Calculated properties

## Cl substituting for Co at the coincidence interface of B20 CoSi(001) with TiN(001), 1 solute per 0.77 nm², 4:9 surface unit cell match, twist angle 0°, TiN strain -2.4% and -2.4%
r2SCAN results
remark: not checked against measurements; an idealized interface, with no sites tried inside the TiN; r2SCAN probably overstates its magnetism; the host has moments that may be an artifact; the interface was relaxed in a higher electronic state
free-surface segregation energy from a substitutional site in bulk CoSi (negative if bound) (solute on the TiN fracture surface): -8.21 eV